Calculated properties

| formula | space group | system | method | remark | result |
|---|---|---|---|---|---|
| HfZrO₄ (HZO) | Pc | tungsten–yttrium defect pair (W_{Hf}–Y_{Hf}), polar orthorhombic phase, Hf and Zr in alternate (001) planes, charge 0, spin 1/2, about C1 symmetry, nucleus: Zr with 7 O at 2.03 to 2.27 Å, 3.49 Å from the atom with the most spin | PBEsol on HSE06 geometries | - | integrated spin magnetization in the atom's Voronoi volume 0.006 electrons |
| monoclinic zirconia | - | nitrogen–titanium defect pair (N_{O}–Ti_{Zr}), charge 0, spin 1/2, on the O site with 3 Zr at a mean 2.09 Å, about C1 symmetry, nucleus: Ti with 6 O at 1.86 to 2.35 Å and 1 N at 1.96 Å, part of the defect, 1.96 Å from the atom with the most spin | DD-PBE0 on HSE06 geometries | this charge is never the stable one | integrated spin magnetization in the atom's Voronoi volume -0.028 electrons |
| GaP (gallium phosphide) | - | magnesium–oxygen defect pair (Mg_{Ga}–O_{P}), charge -1, spin 1/2, about Cs symmetry, nucleus: P with 4 Ga at 2.35 to 2.36 Å, 5.95 Å from the atom with the most spin, mean of 2 alike | HSE | - | integrated spin magnetization in the atom's Voronoi volume 0.019 electrons; Ns↑ − Ns↓ in the atom's PAW sphere 0.003 electrons; atomic p spin population ρp (PAW sphere) 0.008 electrons |
| baddeleyite-type hafnium oxide | - | lanthanum–tantalum defect pair (La_{Hf}–Ta_{Hf}), charge -1, spin 1/2, about C1 symmetry, nucleus: Hf with 7 O at 2.04 to 2.24 Å, 3.5 Å from the atom with the most spin | PBEsol on HSE06 geometries | - | integrated spin magnetization in the atom's Voronoi volume 0.008 electrons |
| cubic yttrium oxide | Ia3̄ | fluorine–nitrogen defect pair (F_{O}–N_{O}), charge -1, spin 1/2, about C1 symmetry, nucleus: Y with 6 O at 2.28 to 2.34 Å, 3.84 Å from the atom with the most spin | HSE | this charge is never the stable one | integrated spin magnetization in the atom's Voronoi volume 0.117 electrons; Ns↑ − Ns↓ in the atom's PAW sphere 0.006 electrons; atomic p spin population ρp (PAW sphere) 0.012 electrons; d-projected spin magnetization within the atom's PAW sphere 0.060 electrons; f-projected spin magnetization within the atom's PAW sphere 0.002 electrons |
| diamond cubic Si | Fd-3m | Au on Si's site next to Sb on Si's site, charge 0, spin 1, about C3v symmetry, nucleus: Si with 3 Si at 2.33 to 2.35 Å and 1 Sb at 2.53 Å, 4.17 Å from the atom with the most spin, mean of 3 alike | HSE | the ground state is unsure | integrated spin magnetization in the atom's Voronoi volume 0.016 electrons; atomic p spin population ρp (PAW sphere) 0.007 electrons |
| zinc-blende silicon carbide | - | ruthenium substituting for silicon, 3C polytype, charge +1, spin 1/2, about D2d symmetry, nucleus: Si with 4 C at 1.88 to 1.92 Å, 3.11 Å from the atom with the most spin, mean of 4 alike | DD-PBE0 on HSE06 geometries | - | integrated spin magnetization in the atom's Voronoi volume 0.022 electrons |
| hexagonal lanthanum oxide | P3̄m1 | oxygen divacancy (Va_{O}–Va_{O}), charge +1, spin 1/2, on the O site with 6 La at a mean 2.73 Å and the O site with 4 La at a mean 2.39 Å, about Cs symmetry, nucleus: La with 6 O at 2.33 to 2.74 Å, 6.94 Å from the atom with the most spin | HSE | - | integrated spin magnetization in the atom's Voronoi volume 0.084 electrons; Ns↑ − Ns↓ in the atom's PAW sphere 0.002 electrons; atomic p spin population ρp (PAW sphere) 0.006 electrons; d-projected spin magnetization within the atom's PAW sphere 0.015 electrons; f-projected spin magnetization within the atom's PAW sphere 0.003 electrons |
| zinc-blende SiGe | - | tungsten at an interstitial site, an ordered alloy, charge +1, spin 1/2, about C3v symmetry, nucleus: Ge with 4 Si at 2.40 to 2.52 Å and 1 W at 2.79 Å, 2.79 Å from the atom with the most spin, mean of 3 alike | HSE | sensitive to the k-mesh | integrated spin magnetization in the atom's Voronoi volume 0.070 electrons; Ns↑ − Ns↓ in the atom's PAW sphere 0.002 electrons; atomic p spin population ρp (PAW sphere) 0.040 electrons; d-projected spin magnetization within the atom's PAW sphere -0.001 electrons |
| α-Al2O3 | R-3c | Hf on Al's site next to Hf on Al's site, charge +1, spin 1/2, about D3 symmetry, nucleus: Hf with 6 O at 2.01 to 2.15 Å, part of the defect and with the most spin, mean of 2 alike | HSE | - | integrated spin magnetization in the atom's Voronoi volume 0.337 electrons; Ns↑ − Ns↓ in the atom's PAW sphere 0.003 electrons; atomic p spin population ρp (PAW sphere) 0.002 electrons; d-projected spin magnetization within the atom's PAW sphere 0.320 electrons |